DFT results

GGA-PBE run on strontium copper antimonide (SrCu2Sb2) (space group P4/nmm, tetragonal) finished: V/N = 23.0 A^3/atom
r²SCAN run on Ge7C (space group P-43m, cubic) finished: V/N = 19.8 A^3/atom
GGA-PBE run on Be2CsBO3F2 (space group R32, rhombohedral), neutral boron monovacancy, supercell size: 36 atoms, reference: pure elements finished: defect formation enthalpy ΔHf = 11.39 eV
GGA-PBEsol run on intermetallic AuAg (space group P-6m2, hexagonal), (11-20) face, 5.7 Å thick (remark: doubtful) finished: density of electronic states g(E) within roughly 0.2 eV on either side of the Fermi level = 0.363 states/eV per atom